First-principles data

the tetragonal ZnF2(101)/monoclinic Te2O5(001) interface was studied in r²SCAN+rVV10, where its separation work equals 0.975 J/m², its shortest interatomic distance across the interface equals 1.97 angstrom and its interface dipole potential step ΔV equals 0.403 eV.